First-principles data

[PBE+D3(BJ)] Ti3MoS7Se [P3m1], +2.4% uniaxial strain along [11-20]: mean transverse strain = -0.625 %
[DFT-PBE] rhombohedral Zn2HfSnO6 [R3], -0.5% uniaxial strain along [0001]: mean transverse strain = 0.121 %
[DFT-PBEsol] trigonal SnSi2Ge3 [P3m1], +2% uniaxial strain along [0001]: mean transverse strain = -0.394 %
[DFT-PBEsol] trigonal SnSi5C6 [P3m1], +4.5% uniaxial strain along [0001]: mean transverse strain = -0.413 %
[DFT-PBE] rhombohedral V3MoO6 [R3], -1.2% uniaxial strain along [0001] (remark: doubtful): mean transverse strain = 0.571 %
[DFT-PBEsol] rhombohedral ZrTaC2 [R-3m], -1.2% uniaxial strain along [0001]: mean transverse strain = 0.298 %
[DFT-PBE] Hf5CN4 [R-3m], -1.5% uniaxial strain along [1-100]: mean transverse strain = 0.402 %
[r2SCAN+rVV10] rhombohedral Pb4Sb2S5Te2 [R-3m], -2.4% uniaxial strain along [1-100]: mean transverse strain = 0.785 %
[PBE+D3(BJ)] NbW3SSe7 [P3m1], +1% uniaxial strain along [1-100]: mean transverse strain = -0.174 %
[DFT-PBE] hexagonal Zr3Al3C5 [P63/mmc], -1% uniaxial strain along [1-100]: mean transverse strain = 0.215 %
[PBE+D3(BJ)] trigonal InGa3Te4 [P3m1], -2% uniaxial strain along [1-100]: mean transverse strain = 0.514 %
[DFT-PBE] rhombohedral Li2TiWO6 [R3], -2.25% uniaxial strain along [0001]: mean transverse strain = 0.561 %